First-principles data

crystal; system; functional; remark; result
gas-phase dissociative ionization e⁻ + GaMe2(OtBu) → GaMe(OtBu) + CH3⁺ + 2 e⁻; -; ωB97M-V//ωB97X-D3(BJ); not checked against measurements; 0 K thermochemical threshold energy 12.90 eV
gaseous SnMe3(NCO); name: (isocyanato)trimethyltin; binary-encounter-Bethe (BEB) theory on Hartree-Fock orbitals with an ωB97M-V threshold; not checked against measurements; "total ionization cross section at an incident electron energy of 70 eV 16.1 Å²; total ionization cross section at an incident electron energy of 100 eV 15.8 Å²; total ionization cross section at an incident electron energy of 200 eV 12.6 Å²; total ionization cross section at an incident electron energy of 500 eV 7.45 Å²; total ionization cross section at an incident electron energy of 1000 eV 4.53 Å²"